Computed values

CsPuNbO6 (Imma, #74); r2SCAN shifted to the HSE06 gap; refractive index at 589 nm (along a) 2.36; refractive index at 589 nm (along b) 2.47; refractive index at 589 nm (along c) 2.30
LiCaGdSe3 (C2/m); r2SCAN; volume 24.5 Å³ per atom
CrFeNi2 (I-4m2, #119); r2SCAN; states at the Fermi level per eV per atom of its element (Cr 3d) 0.72; states at the Fermi level per eV per atom of its element (Fe 3d) 0.35; states at the Fermi level per eV per atom of its element (Ni 3d) 0.74
Gd2Si4CN6 (P21/c, #14); r2SCAN; bulk modulus 176 GPa
VTeI (P21/m, #11); r2SCAN+rVV10; field gradient Vzz (V) 3.01 ×10²¹ V/m²; field gradient's asymmetry (V) 0.52; quadrupole coupling size (V) 3.79 MHz; highest NQR line (V) 0.789 MHz; field gradient Vzz (Te) -11.6 ×10²¹ V/m²; field gradient's asymmetry (Te) 0.01
Na6VF12 (P-1, #2); r2SCAN; field gradient Vzz (V) -1.25 ×10²¹ V/m²; field gradient's asymmetry (V) 0.29; quadrupole coupling size (V) 1.57 MHz; highest NQR line (V) 0.334 MHz
Pu2Zn17 (R-3m); r2SCAN; formation energy -0.22 eV per atom
ScFeCo (Imma, #74); r2SCAN; net magnetic moment 1.03 μB per atom
BaSeCl (Immm); r2SCAN+rVV10; mean electron effective mass 0.39 electron masses
AgMn3(BO3)4 (R32, #155); r2SCAN+U; calculated whole band gap of the insulating spin 2.76 eV
Hf4AlGe7 (I-4m2); r2SCAN; interband ε2 (3 eV) 23; interband ε2 (5 eV) 14
Hf5Pd9P7 (Amm2, #38); r2SCAN; colour CIELAB (L*) 74; colour CIELAB (a*) 1; colour CIELAB (b*) 5; colour CIELAB (C*) 5